Simulation summary

[GGA-PBEsol] intergranular diffusion of O along the Σ9 (221)[1-10] symmetric tilt boundary in fcc Au (remark: the same calculation in r2SCAN missed its lab check): migration barrier of the interstitial O (along [1-10]) = 0.07 eV, migration barrier of the interstitial O (along [11-4]) = 0.74 eV